First-principles data

GGA-PBEsol gives cubic Li-Sc-Pt-Sn compound LiScPtSn in F$\bar{4}$3m, cubic an atomic volume of 16.7 Å^3/atom.
DFT-LDA gives monoclinic lanthanum yttrium scandium oxide (La$_2$YScO$_8$) in Cm, monoclinic (remark: doubtful: it includes the strain energy of another functional's geometry) a formation enthalpy of -3.27 eV atom⁻¹.